Simulation summary

compound & system & functional & remark & result \\
\hline
diamond(111), with one H on each top C atom, after adsorbing 18.3 O per nm² & reaction 1/2 O2(g) → O(surface), 0.88 nm² cell & RPBE//r2SCAN+rVV10 & r2SCAN+rVV10 missed its lab check on metals & average ΔE of reaction over the coverage range from zero to the present coverage -0.92 eV; mean reaction energy between 9.1 nm⁻² and this coverage -0.50 eV \\
clean bixbyite Y₂O₃(111) with 4.6 O/nm² exchanged for S & reaction O(surface) + H2S(g) → S(surface) + H2O(g), 1.94 nm² cell & (RPA+rSE)@PBEsol//r2SCAN+rVV10 & not checked against measurements; a rebuilt layer, which a real surface needn't reach; rSE may overbind here & average ΔE of reaction over the coverage range from zero to the present coverage 0.27 eV \\
initially bare GaN(10-10), after replacing 3.0 N per nm² by 3 F each & reaction N(surface) + 3 HF(g) → 3 F(surface) + NH3(g), 0.99 nm² cell & rev-vdW-DF2//r2SCAN+rVV10 & not checked against measurements & average ΔE of reaction over the coverage range from zero to the present coverage -3.30 eV; mean reaction energy between 2.0 nm⁻² and this coverage -2.91 eV \\
initially bare amorphous HfO₂ surface at an adsorbed HCl coverage of 7.5 nm⁻² & reaction HCl(g) → HCl(surface, split or whole), 1.20 nm² cell & RPBE//r2SCAN+rVV10 & not checked against measurements; a rebuilt layer, which a real surface needn't reach; one patch of a glass that a learned potential made & average ΔE of reaction over the coverage range from zero to the present coverage -0.76 eV; mean reaction energy between 5.0 nm⁻² and this coverage -0.40 eV \\
F-substituted anatase TiO₂(001), with 3.1 O/nm² of the initially bare surface replaced by 2 F per O & reaction O(surface) + F2(g) → 2 F(surface) + 1/2 O2(g), 1.28 nm² cell & HSE06//r2SCAN+rVV10 & not checked against measurements; the starting surface has a lower form & average ΔE of reaction over the coverage range from zero to the present coverage -5.58 eV \\
initially clean Rh(100) after adsorption of 10.5 F atoms per nm² & reaction F(g) → F(surface), 1.15 nm² cell & rev-vdW-DF2//r2SCAN+rVV10 & r2SCAN+rVV10 missed its lab check & average ΔE of reaction over the coverage range from zero to the present coverage -3.82 eV \\
initially clean Ir(111) after adsorption of 15.7 O atoms per nm² & reaction 1/2 O2(g) → O(surface), 0.76 nm² cell & RPBE//r2SCAN+rVV10 & r2SCAN+rVV10 missed its lab check; a rebuilt layer, which a real surface needn't reach & average ΔE of reaction over the coverage range from zero to the present coverage -0.77 eV; mean reaction energy between 11.8 nm⁻² and this coverage -0.23 eV \\
initially clean Au(100) after adsorption of 11.9 S atoms per nm² & reaction H2S(g) → S(surface) + H2(g), 1.34 nm² cell & r2SCAN+rVV10 & this method missed its lab check; a rebuilt layer, which a real surface needn't reach & average ΔE of reaction over the coverage range from zero to the present coverage -0.13 eV \\
Ge(100)(2×1)-Cl (one Cl atop each dimer atom) with 4.7 F per nm² substituted for Cl & reaction Cl(surface) + HF(g) → F(surface) + HCl(g), 1.28 nm² cell & HSE06//r2SCAN+rVV10 & r2SCAN+rVV10 missed its lab check on metals & average ΔE of reaction over the coverage range from zero to the present coverage 0.33 eV; mean reaction energy between 3.1 nm⁻² and this coverage 0.34 eV \\
restructured form of adsorbate-free C54-TiSi₂(001) after adsorbing 3.8 S per nm² & reaction S(g) → S(surface), 1.57 nm² cell & RPBE//r2SCAN+rVV10 & not checked against measurements; a rebuilt layer, which a real surface needn't reach & average ΔE of reaction over the coverage range from zero to the present coverage -4.61 eV \\
4H-SiC(000-1), with one H on each top C atom, after adsorbing 2.0 H per nm² & reaction H(g) → H(surface), 0.98 nm² cell & RPBE//r2SCAN+rVV10 & r2SCAN+rVV10 missed its lab check on metals; a rebuilt layer, which a real surface needn't reach; on the hexagonally stacked one of this polytype's two terraces & average ΔE of reaction over the coverage range from zero to the present coverage -1.89 eV \\
initially bare α-Al2O3(0001), after replacing 7.3 O per nm² by S & reaction O(surface) + 1/2 S2(g) → S(surface) + 1/2 O2(g), 1.37 nm² cell & r2SCAN+rVV10 & not checked against measurements; a rebuilt layer, which a real surface needn't reach & average ΔE of reaction over the coverage range from zero to the present coverage 2.36 eV \\